{"formula": "InTlS₂-III(112̄0) surface", "case": "5.7 Å film", "xc": "PBEsol", "mean distance to the nearest neighbour [Å]": 2.602, "distance between the film's outermost nuclei [Å]": 4.361, "shortest distance between two atoms [Å]": 2.409}
{"formula": "rhombohedral BiSbSe₃", "sg": "No. 160", "case": "two-dimensional (2D) nanosheet, 3 layers", "xc": "PBE+D3(BJ)", "mean distance to the nearest neighbour [Å]": 2.861, "height between the outermost atoms [Å]": 25.87, "mean spacing of the layers [Å]": 9.464}